Simulation summary

the free ion's multiplets gives Pm$_{2}$SeO$_{6}$ [P2$_{1}$/c, No. 14] an effective magnetic moment of the free f ion at 300 K of 2.9 μ_B.